BEEF-vdW gives Mg2GaAl3O8 (R3m) an energy at which optical absorption first reaches 10 per micrometre of 5.235 eV, a 589 nm reflectivity of 8.252 %, a n(589 nm) of 1.806, an extinction coefficient κ (λ = 589 nm) of 0.000, a n(193 nm) of 1.983 and an extinction coefficient κ (λ = 193 nm) of 0.272.
AK13 predicts that CZTSe (Fmm2) has an energy at which optical absorption first reaches 10 per micrometre of 1.186 eV, a 589 nm reflectivity of 25.38 %, a n(589 nm) of 2.679, an extinction coefficient κ (λ = 589 nm) of 0.908, a n(193 nm) of 2.287 and an extinction coefficient κ (λ = 193 nm) of 1.482.
r²SCAN gives MgSnGeO₃ (Cm) an energy at which optical absorption first reaches 10 per micrometre of 2.736 eV, a 589 nm reflectivity of 18.35 %, a n(589 nm) of 2.499, an extinction coefficient κ (λ = 589 nm) of 0.000, a n(193 nm) of 1.695 and an extinction coefficient κ (λ = 193 nm) of 1.078.
B1WC gives CdAl₄As₄Se (Cm) an energy at which optical absorption first reaches 10 per micrometre of 3.086 eV, a 589 nm reflectivity of 26.90 %, a n(589 nm) of 3.155, an extinction coefficient κ (λ = 589 nm) of 0.000, a n(193 nm) of 1.836 and an extinction coefficient κ (λ = 193 nm) of 2.816.
r²SCAN predicts that the neutral P self-interstitial in Al₃PAs₂ (I-4m2) (30-atom cell) has an energy at which optical absorption first reaches 10 per micrometre of 2.709 eV, a 589 nm reflectivity of 29.71 %, a n(589 nm) of 3.380, an extinction coefficient κ (λ = 589 nm) of 0.226, a n(193 nm) of 1.551 and an extinction coefficient κ (λ = 193 nm) of 2.843.
TPSSh predicts that KNaCdSnS₄ (C2) has an energy at which optical absorption first reaches 10 per micrometre of 3.745 eV, a 589 nm reflectivity of 14.57 %, a n(589 nm) of 2.235, an extinction coefficient κ (λ = 589 nm) of 0.000, a n(193 nm) of 2.164 and an extinction coefficient κ (λ = 193 nm) of 1.547.
rev-vdW-DF2 gives PdSiS₃ (C2/m) an energy at which optical absorption first reaches 10 per micrometre of 1.826 eV, a 589 nm reflectivity of 31.81 %, a n(589 nm) of 3.429, an extinction coefficient κ (λ = 589 nm) of 0.708, a n(193 nm) of 2.121 and an extinction coefficient κ (λ = 193 nm) of 1.661.
PBEsol gives Al₅GaN₅P (R3) an energy at which optical absorption first reaches 10 per micrometre of 3.722 eV, a 589 nm reflectivity of 20.56 %, a n(589 nm) of 2.659, an extinction coefficient κ (λ = 589 nm) of 0.001, a n(193 nm) of 2.849 and an extinction coefficient κ (λ = 193 nm) of 1.869.
TASK predicts that BeGeP₂ (Fdd2) has an energy at which optical absorption first reaches 10 per micrometre of 3.297 eV, a 589 nm reflectivity of 27.26 %, a n(589 nm) of 3.185, an extinction coefficient κ (λ = 589 nm) of 0.001, a n(193 nm) of 2.322 and an extinction coefficient κ (λ = 193 nm) of 3.049.
In the lab, SnO2 (P42/mnm) shows a refractive index of 2 (at 589 nm). M05-2X predicts that pyrite-type stannic oxide (Pa-3) has an energy at which optical absorption first reaches 10 per micrometre of 6.769 eV, a 589 nm reflectivity of 8.114 %, a n(589 nm) of 1.797, a n(193 nm) of 2.045 and an extinction coefficient κ (λ = 193 nm) of 0.001.
r²SCAN predicts that CaFeTaO₅ (C2/c) has an energy at which optical absorption first reaches 10 per micrometre of 3.389 eV, a 589 nm reflectivity of 15.83 %, a n(589 nm) of 2.321, an extinction coefficient κ (λ = 589 nm) of 0.000, a n(193 nm) of 1.912 and an extinction coefficient κ (λ = 193 nm) of 1.149.
PBE0 gives RhBiS (P2₁3) an energy at which optical absorption first reaches 10 per micrometre of 2.011 eV, a 589 nm reflectivity of 51.02 %, a n(589 nm) of 5.905, an extinction coefficient κ (λ = 589 nm) of 0.741, a n(193 nm) of 1.364 and an extinction coefficient κ (λ = 193 nm) of 2.700.
TASK predicts that Ir₄BiSb₃Se₄ (R3) has an energy at which optical absorption first reaches 10 per micrometre of 2.011 eV, a 589 nm reflectivity of 45.73 %, a n(589 nm) of 5.080, an extinction coefficient κ (λ = 589 nm) of 0.688, a n(193 nm) of 1.894 and an extinction coefficient κ (λ = 193 nm) of 2.362.
r²SCAN predicts that Mg3BN3 (P4/mmm) has an energy at which optical absorption first reaches 10 per micrometre of 3.809 eV, a 589 nm reflectivity of 13.71 %, a n(589 nm) of 2.165, an extinction coefficient κ (λ = 589 nm) of 0.139, a n(193 nm) of 2.310 and an extinction coefficient κ (λ = 193 nm) of 0.764.
AK13 predicts that Sn₂MgO₃ (Pmn2₁) has an energy at which optical absorption first reaches 10 per micrometre of 2.568 eV, a 589 nm reflectivity of 16.95 %, a n(589 nm) of 2.400, an extinction coefficient κ (λ = 589 nm) of 0.000, a n(193 nm) of 1.721 and an extinction coefficient κ (λ = 193 nm) of 0.868.
PBEsol gives Zn₂SnSe₃S (Cm) an energy at which optical absorption first reaches 10 per micrometre of 1.918 eV, a 589 nm reflectivity of 28.93 %, a n(589 nm) of 3.208, an extinction coefficient κ (λ = 589 nm) of 0.589, a n(193 nm) of 2.077 and an extinction coefficient κ (λ = 193 nm) of 2.276.
r2SCAN+D4 gives CdAl₄As₂P₂S (Pm) an energy at which optical absorption first reaches 10 per micrometre of 3.450 eV, a 589 nm reflectivity of 24.82 %, a n(589 nm) of 2.986, an extinction coefficient κ (λ = 589 nm) of 0.001, a n(193 nm) of 1.713 and an extinction coefficient κ (λ = 193 nm) of 2.588.
MGGAC gives Ru₂OsP₁₂ (P1) an energy at which optical absorption first reaches 10 per micrometre of 2.419 eV, a 589 nm reflectivity of 38.11 %, a n(589 nm) of 4.224, an extinction coefficient κ (λ = 589 nm) of 0.102, a n(193 nm) of 2.490 and an extinction coefficient κ (λ = 193 nm) of 2.898.
r²SCAN gives YCuMoWO8 (P1) an energy at which optical absorption first reaches 10 per micrometre of 1.545 eV, a n(589 nm) of 2.073, a n(193 nm) of 1.651 and an extinction coefficient κ (λ = 193 nm) of 1.034.
MGGAC gives InAl₂Ga₂Sb₅ (Imm2) an energy at which optical absorption first reaches 10 per micrometre of 2.498 eV, a 589 nm reflectivity of 33.56 %, a n(589 nm) of 3.747, an extinction coefficient κ (λ = 589 nm) of 0.152, a n(193 nm) of 0.977 and an extinction coefficient κ (λ = 193 nm) of 2.391.
mBJ predicts that a substitutional Ni impurity at the Mg site in magnesium orthogermanate (I4₁/amd) (1 in 8) has an energy at which optical absorption first reaches 10 per micrometre of 6.337 eV, a 589 nm reflectivity of 6.171 %, a n(589 nm) of 1.661, an extinction coefficient κ (λ = 589 nm) of 0.000, a n(193 nm) of 1.944 and an extinction coefficient κ (λ = 193 nm) of 0.169.
PBEsol predicts that Cs₂LiAgBrCl₃ (Pmm2) has an energy at which optical absorption first reaches 10 per micrometre of 4.157 eV, a 589 nm reflectivity of 9.738 %, a n(589 nm) of 1.907, an extinction coefficient κ (λ = 589 nm) of 0.000, a n(193 nm) of 2.392 and an extinction coefficient κ (λ = 193 nm) of 0.616.
GW (G0W0@HSE06) predicts that Ag₄SiGeS₆ (Cm) has an energy at which optical absorption first reaches 10 per micrometre of 3.127 eV, a 589 nm reflectivity of 19.52 %, a n(589 nm) of 2.583, an extinction coefficient κ (λ = 589 nm) of 0.000, a n(193 nm) of 2.575 and an extinction coefficient κ (λ = 193 nm) of 1.284.
RS-DDH predicts that TeSe₃O₈ (Pm) has an energy at which optical absorption first reaches 10 per micrometre of 5.847 eV, a 589 nm reflectivity of 11.35 %, a n(589 nm) of 2.016, an extinction coefficient κ (λ = 589 nm) of 0.000, a n(193 nm) of 3.034 and an extinction coefficient κ (λ = 193 nm) of 0.918.